First-principles data

Formula  Space group  System  Theory  Remark  Result  lab value
ScIrGa2  Cmcm  -  r²SCAN+rVV10  -  atomic volume 17 A^3/atom  -
chalcopyrite MgGeP2  -  In atom occupying a Mg lattice site (InMg), 1 in 10  HSE  -  calculated max. energy gap near EF 2.087 eV; calculated energy gap between occupied and unoccupied states 0.000 eV  undoped MgGeP2 (sphalerite, F-43m): band gap 2.0 eV
Mg2Ag4Ga2OF13  Pm  middle pair  PBE0  -  calculated max. energy gap near EF 1.812 eV; calculated energy gap between occupied and unoccupied states 1.612 eV; total magnetization of the cell 2 Bohr magnetons; maximum atom-resolved spin moment 0.507 Bohr magnetons  -
FeCo2Pt5Ni2  P4/mmm  -  r²SCAN+rVV10  -  DOS within ~0.4 eV of EF 0.869 states/eV per atom; DOS spin polarization near EF -60.38 %; maximum atom-resolved spin moment 3.267 Bohr magnetons  -
Ruddlesden-Popper Sr3Fe2O6  I4/mmm  -  r²SCAN+rVV10  not the ground state  atomic volume 14 A^3/atom  -
SrSnS2  Cm  (010) surface, 11.7 Å film  TASK  -  calculated band gap 2.6 eV  -
RbLiHgF6  P312  (11-20) face, 8.1 Å film  GGA-PBEsol  doubtful: the reference from which the result counts may be unsound  surface energy γ 0.2 J m⁻²  -
AsP  P2_1/m  -  TASK  -  DOS within ~0.4 eV of EF 0.108 states/eV per atom  -
YAl  Pm-3m  -  LAK  -  DOS within ~0.4 eV of EF 0.318 states/eV per atom  -
BaSrPd2P2  P-3m1  -  GGA-PBEsol  -  DOS within ~0.4 eV of EF 0.562 states/eV per atom  -
SrLaTi2O6  I-42m  neutral La-on-Sr antisite defect (LaSr), 40-atom cell  AM05  -  DOS within ~0.4 eV of EF 0.324 states/eV per atom  -
Y4AuCu2Zn  R-3m  (10-10) face, 4.3 Å film  BLYP  -  DOS within ~0.2 eV of EF 1.267 states/eV per atom  -
Cd5Hg3S4Se4  R3m  As atom occupying a Se lattice site (AsSe) (site 2 of 4), 1 in 12  r²SCAN  -  cell length a 4.248 Å; c-axis lattice parameter 83.73 Å; avg. dopant–NN distance (4 neighbors) 2.562 Å; ΔV/V (per-atom volumes) -0.233 %  -
Ta2Nb2Ru  I4/mmm  (110) face, 9.0 Å film  r²SCAN+rVV10  -  surface energy γ 2.9 J m⁻²  -
RuCo2GeSi2  P4mm  -  r²SCAN  doubtful  lowest zone-centre optic mode frequency (negative when imaginary) 106.4 cm^-1  -
In4HgTe3  P2/c  -  HSE  -  calculated band gap 0.0 eV  -